Simulation summary

With r2SCAN+rVV10, we obtain for monoclinic SnCl<sub>4</sub>·5H<sub>2</sub>O in C2/c a calculated least direct gap of 3.99 eV and a calculated band gap with spin-orbit coupling of 3.97 eV. Calculations on tetragonal AsPt<sub>5</sub>Ti in P4/mmm with r2SCAN meta-GGA yield an electrons per atom (filled shells, Ti 3d) of 2.7, a band centre from the Fermi level (filled shells, Ti 3d) of -3.60 eV, an electrons per atom (filled shells, Pt 5d) of 8.9, a band centre from the Fermi level (filled shells, Pt 5d) of -4.17 eV, an electrons per atom (filled shells, As 4s) of 1.7 and a band centre from the Fermi level (filled shells, As 4s) of -12.78 eV.